Computed values

optB88-vdW//rev-vdW-DF2 gives HCOOH adsorbed on the (10-15) surface of ruthenium precovered with 1.2 dmbd per nm² (1.69 nm² cell, dmbd: 2,3-dimethylbutadiene) (remark: the same calculation in rev-vdW-DF2 missed its lab check on clean surfaces; an adsorbed state may be short-lived; the clean surface's cell may differ in width) a change in adsorption energy from the clean surface (positive if weaker) of -0.04 eV.